DFT results

compound & space group & system & functional & remark & result \\
\hline
metal-ferroelectric-metal stack of (001)-oriented P4mm KNbO₃ and Al(001) electrodes at zero bias & - & 16 cation planes thick, ending in NbO2 below and KO above, fcc Al strained to fit the film, abrupt single-domain model, polarized away from the top interface & PBEsol with a finer k-mesh on r2SCAN+rVV10 geometries & the same calculation in HSE06 missed its lab check; an electrode reconstructed; sensitive to the k-mesh; carriers spilled into the film in r2SCAN+rVV10, so barriers and fields reflect a pinned band edge, not the interface & n-type Schottky barrier with polarisation pointing away from the interface 0.02 eV; Φn (P pointing toward the interface) -0.38 eV; Φp (P pointing away from the interface) 1.52 eV; p-type Schottky barrier with polarisation pointing towards the interface 1.93 eV \\
gas-phase electron-impact dissociative ionization MoH₂F₂ + e⁻ → F⁺ + MoH₂F + 2e⁻ & - & - & CCSD(T)//ωB97X-D3(BJ) & not checked against measurements; a ground state's spin is unsure & thermochemical reaction threshold ΔE(0 K) 22.69 eV \\
BCl₂ on α-cristobalite SiO₂(101) with 4.9 single silanols per nm² & - & coverage 0.61 per nm², intact & r2SCAN+rVV10 & this method missed its lab check; at best metastable, as a reacted form is lower in r2SCAN+rVV10 & energy of adsorption, negative when adsorption is favorable -0.81 eV \\
the gas-phase reaction Ca(triaz)2 → Ca(triaz) + triaz & - & triaz: 1,3-diisopropyltriazenido & PBE0-D3(BJ) & - & length of the Ca-N bond to the dissociating ligand before dissociation 2.328 Å; total Mayer-Wiberg bond order to the leaving ligand 0.44; Bader charge of the leaving ligand in the reactant -0.81 e; unrelaxed electronic dissociation energy 438 kJ/mol \\
a Si vacancy near the interface of SiO2 on Si(001) under 1.5% biaxial compression & - & 2.1 Å into the Si from interface 1, at a site bonded to 4 Si & DFT (r2SCAN) & one site in one model; the same calculation in HSE06 missed its lab check & effective correlation energy U for defect charge q = 0 0.09 eV; effective correlation energy U for defect charge q = -1 0.47 eV \\
Al(Me-amd)I2 adsorbed on Al/Co-terminated CoAl(110) & - & Me-amd: N,N'-dimethylacetamidinate & RPBE//rev-vdW-DF2 & the same calculation in rev-vdW-DF2 missed its lab check; an adsorbate has partly split & Ead (negative = bound) -1.73 eV; E_form (ref. Al(s), CH₄(g), NH₃(g), HI(g), H₂(g)) 0.48 eV \\
antipolar Pbca phase of Hf₀.₅Zr₀.₅O₂ with 6.25% Si substitution on the cation sublattice & - & clamped to the polar phase's (001) plane at +3% biaxial strain, in its own lowest orientation, one quasi-random Hf15Zr15Si2O64 cell & DFT (PBEsol) & not checked against measurements & min(apc, bpc, cpc) 4.870 Å; middle pseudocubic lattice parameter 5.168 Å; pseudocubic long-axis length 5.441 Å \\
wurtzite AlN with Sr on 8.33% of the cation sites and Ti on 8.33% of the cation sites & - & stress-free, one quasi-random Al40Sr4Ti4N48 cell & DFT-LDA & the same calculation in r2SCAN+rVV10 missed its lab check & high-frequency dielectric constant perpendicular to the c axis 5.22; optical dielectric constant along the c-axis 5.51 \\
amorphous oxide of In and Zn in the atomic ratio 5:1 & - & In atom (bonded to 5 O; to 6 O without the defect; 2.49 Å from the defect) at an O vacancy holding one H (charge +1; as H on metal; the missing O was bonded to 3 In; nearest metals In at 2.1 Å, In at 2.3 Å, In at 2.5 Å, In at 3.1 Å and In at 3.2 Å) & HSE06 on r2SCAN geometries & such values missed their lab check, which had only other elements; a learned potential made the glass; the sign means little, as η is near 1 & ¹¹⁵In NMR quadrupolar coupling parameter C_Q -252 MHz \\
gaseous FeH(CO) & - & name: carbonylhydridoiron & ωB97X-D3(BJ) & - & d(Fe–H) 1.626 Å; d(Fe–C) 1.844 Å; angle subtended at Fe by C and H 180 degrees \\
zincblende CdTe & - & - & HSE06 (partly with r2SCAN force constants) + Boltzmann transport (3- and 4-phonon and isotope scattering) & well above measurements, though those samples conduct poorly & κL (300 K, boundary MFP 20 nm) 1.46 W/(m K); κL (300 K, boundary MFP 100 nm) 2.83 W/(m K); κL (300 K, boundary MFP 1000 nm) 5.03 W/(m K) \\
gas-phase reaction TeH(NiPr2) → Te + HNiPr2 & - & - & transition-state theory on r2SCAN-D4//PBE0-D3(BJ) & not checked against measurements; the products need a change of spin & log10 of the HPL rate constant k∞ in s⁻¹ at 200 °C -0.4; log10 of the HPL rate constant k∞ in s⁻¹ at 300 °C 1.9; log10 of the HPL rate constant k∞ in s⁻¹ at 400 °C 3.6 \\
InGaZnO4 (R3m) with Ti on 25% of the In sites (3.1×10²¹ cm⁻³) & - & crystal with Ga and Zn in separate layers, periodic array of neutral dopants, at the undoped r2SCAN lattice, no spin-orbit coupling & LAK on r2SCAN geometries & not checked against measurements; dopant states pin the Fermi level, so the carrier count is an estimate & mean energy of the second-lowest majority-spin Ti d level in the conduction band (above the valence band edge) 3.73 eV; bottom of the second-lowest majority-spin Ti d level in the conduction band (above the valence band edge) 3.55 eV; top of the second-lowest majority-spin Ti d level in the conduction band (above the valence band edge) 3.83 eV; filling of the second-lowest majority-spin Ti d level in the conduction band 0.0 %; share on Ti of the second-lowest majority-spin Ti d level in the conduction band 81 % \\
TaBe3 & R-3m & r2SCAN structure & DFT (r2SCAN) & - & areal ballistic conductance for transport normal to the (0001) plane 0.374 ×10¹⁵ S/m²; areal ballistic conductance for transport normal to the (10-10) plane 0.425 ×10¹⁵ S/m²; areal ballistic conductance for transport normal to the (11-20) plane 0.420 ×10¹⁵ S/m²; areal ballistic conductance for transport normal to the (10-11) plane 0.423 ×10¹⁵ S/m² \\
gas-phase ligand exchange Nb((CH3)3CN)(N(CH3)2)3 + AlH3 → NbH((CH3)3CN)(N(CH3)2)2 + AlH2(N(CH3)2) & - & - & transition-state theory with Eckart tunneling on ωB97M-V//ωB97X-D3(BJ) & not checked against measurements; in ωB97M-V at 300 °C it's limited by collisions, so only an upper bound; overstated, as the saddle lies below the reactants; the pair may be trapped as a complex & log10 of the bimolecular rate constant in cm³/(molecule·s) at 100 °C (high-pressure limit) -9.4; log10 of the bimolecular rate constant in cm³/(molecule·s) at 200 °C (high-pressure limit) -9.3; log10 of the bimolecular rate constant in cm³/(molecule·s) at 300 °C (high-pressure limit) -9.3; log10 of the bimolecular rate constant in cm³/(molecule·s) at 400 °C (high-pressure limit) -9.2 \\
oxygen atom at a regular site near the amorphous HfO₂/amorphous In₃GaZn₂O₈ interface & - & 2.0 Å into the amorphous HfO2 from interface 1, total charge +1, reaction: O-H → H on another O, sought towards the channel's middle & r2SCAN + transition-state theory with a kT/h prefactor & one path at one site in one model; not checked against measurements & log10 kf (kf in s⁻¹, ZPE-corrected) at 125 °C -1.4; log10 kf (kf in s⁻¹, ZPE-corrected) at 400 °C 4.6 \\
Cu & Fm-3m & N_i–S_Cu defect pair, 108-site supercell, 2.74 Å apart, sharing no host neighbours, N beside 5 Cu & DFT (r2SCAN) & - & relaxation volume difference ΔΩ_rel (pair minus sum of isolated defects) 2.7 Å3; max. displacement of a matrix atom 0.32 Å; partial charge on nitrogen from Bader analysis -1.12 e; closest N-Cu contact 1.84 Å; partial charge on sulfur from Bader analysis -0.70 e; closest S-Cu contact 2.24 Å \\
cluster of 4 Ag atoms on the bare ZrN(100) surface & - & lowest form found, unreacted with the surface & r2SCAN+rVV10 & this method missed its lab check; a larger cell may hold a lower, longer shape & Eb = [n E_adatom/slab − E_cluster/slab − (n − 1) E_slab]/n 0.32 eV; detachment energy of one atom to an isolated adatom 0.67 eV; per-atom energy with the bulk metal as zero 0.73 eV; per-atom atomisation energy of the adsorbed cluster into gas-phase atoms, leaving the clean slab 2.44 eV; ΔE of fission into supported clusters of size 2 and 2 0.92 eV \\
the sublimation Al2I6(s) → Al2I6(g) & - & molecular crystal, space group P21/c, 2 formula units per primitive cell & r2SCAN-D4//rev-vdW-DF2 & the same calculation in rev-vdW-DF2 missed its lab check on differences between like compounds & magnitude of the static lattice energy (vibrations neglected) 93.5 kJ/mol; molar sublimation enthalpy Δ_subH_m(298 K) 88.6 kJ/mol; D4 dispersion correction to the static sublimation energy 62.0 kJ/mol \\
amorphous Si₃N₄, surface groups: 4.3 NH₂/nm² + 4.3 NH/nm² & - & reaction [C2H3O2]* + HfCl4 → Cl* + [C2H3O2]HfCl3 at a full inhibitor layer of acetic acid (bound by AcOH + NH2* → C2H3O2* + NH3; 4.3 per nm²), 1.16 nm² cell & rev-vdW-DF2//r2SCAN+rVV10 & not checked against measurements; its edge-sharing tetrahedra may be unusually reactive; one patch of a glass that a learned potential made; the slab has a lower form & transition-state energy relative to the separated reactants 1.18 eV; ΔE‡ (from the adsorbed state) 2.69 eV; ΔEr for forming the adsorbed products from the non-interacting reactants -0.30 eV; reaction energy including product desorption, relative to the separated reactants 0.18 eV \\
alpha-Al₂O₃ & R-3c & Cr-for-Al substitution, neutral, 3 unpaired electrons, 1e20 defects/cm³ & PBEsol (partly with r2SCAN force constants) + T-matrix and Boltzmann transport & the same calculation in r2SCAN missed its lab check; leaves out scattering by the defect's spin or reorientation & average rate of phonon scattering by defects at 2 THz from bond-stiffness changes alone 0.062 ns⁻¹; average rate of phonon scattering by defects at 3 THz from bond-stiffness changes alone 0.32 ns⁻¹; average rate of phonon scattering by defects at 4 THz from bond-stiffness changes alone 1.0 ns⁻¹; average rate of phonon scattering by defects at 6 THz from bond-stiffness changes alone 5.2 ns⁻¹; average rate of phonon scattering by defects at 8 THz from bond-stiffness changes alone 10 ns⁻¹; average rate of phonon scattering by defects at 12 THz from bond-stiffness changes alone 33 ns⁻¹ \\
gas-phase reaction Al(nPr)Cl2 → AlCl2 + nPr & - & - & ωB97M(2)//PBE0-D3(BJ) & not checked against measurements & bond dissociation enthalpy (BDE) at 298 K 335.8 kJ/mol \\
polar orthorhombic (Pca21) HfO2 with Fe on 6.25% of the cation sites and compensating vacancies on 1.56% of the O sites & - & stress-free, one quasi-random Hf30Fe2O63 cell, uniform polarization reversal with the polar and spacer layers swapping roles & DFT (PBEsol) & not checked against measurements; another path to the same state is lower & polarization reversal barrier 81.7 meV per formula unit \\
bare Co(0001) surface & - & O atom (bonded to C; one of 3 alike) of intact adsorbed Mo(CO)6, coverage 1.19 per nm² & r2SCAN+rVV10 & at best metastable, as a reacted form is lower & O–C bond length 1.14 Å; Δz above the uppermost heavy atom of the adsorbate-free surface 4.1 Å \\
reaction Mo(PhEt)2* → Mo(cyclo[C(CHCH3)CHCHCHCHCH])(PhEt)* + H* on Mo(110) precovered with 0.6 PhEt per nm² & - & 1.75 nm² cell, PhEt: ethylbenzene & rev-vdW-DF2 & - & dTS(C-H), breaking bond 1.46 Å; ν_imag of the transition state (magnitude, slab frozen) 877 cm-1; net atomic Bader charges summed over the adsorbate in the transition state -0.89 e; ΔE_ZPE‡ for the forward reaction -0.14 eV \\
polar orthorhombic (Pca21) ZrO2 with Gd on 3.12% of the cation sites and Nb on 3.12% of the cation sites & - & stress-free, one quasi-random Zr30GdNbO64 cell, single domain, axis 1 the long one and 3 along the polarization as counted from fluorite & r2SCAN+rVV10 & - & clamped-ion piezoelectric coefficient e33 0.66 C/m2; internal-strain contribution to the piezoelectric constant e33 -2.40 C/m2; elastic stiffness coefficient C33, clamped-ion contribution 420 GPa \\
initially bare monoclinic ZrO2(-111), after replacing 0.8 O per nm² by 2 F each & - & 1.33 nm² cell & rev-vdW-DF2//r2SCAN+rVV10 & - & ΔE_vac vs. the unmodified surface (referenced to the potential deep in the slab) 0.07 eV \\
gaseous In(tBu)3 & - & name: tris(tert-butyl)indium & ωB97M-V//ωB97X-D3(BJ) & not checked against measurements & ionization energy without geometry relaxation 7.58 eV; adiabatic ionization energy (AIE) 6.81 eV; EA_ad 0.67 eV; anion vertical electron detachment energy (VEDE) 1.24 eV \\
adsorbate-free monoclinic HfO₂(-111) surface & - & ordered monolayer of the carboxylic acid C19H38O2 (R-COOH → RCOO* + H*, R = octadecyl, H* on a surface anion) & BEEF-vdW on rev-vdW-DF2 geometries & not checked against measurements; a small difference, which magnifies errors & incremental reaction energy per added molecule (2.29 → 4.58 nm⁻², negative if exothermic) -1.9 eV \\
gaseous GeS2 & - & name: germanium disulfide & binary-encounter-Bethe (BEB) theory on Hartree-Fock orbitals with an ωB97M-V threshold & - & peak value of the total electron ionisation cross-section Q_ion 10.4 Å² \\
r-TiO₂ (rutile phase) & - & (100) film strained 50% of the way to the lattice of MoO2, space group Pnnm, the ideal rutile cell's axes, single domain at 0 K and fixed strain & r2SCAN+rVV10 with PBEsol's Born charges and ε∞ & this method missed its lab check; undoped rutile TiO2 comes out much too soft & mean static relative permittivity 221; out-of-plane static κ 167; static dielectric constant along a 167; static dielectric constant along b 264; εc(0) 232 \\
Zn(C2H5) adsorbed on Rh(111) & - & - & RPBE//rev-vdW-DF2 & the same calculation in rev-vdW-DF2 missed its lab check & formation energy E_f with respect to solid zinc and gaseous CH₄ and H₂ 0.92 eV \\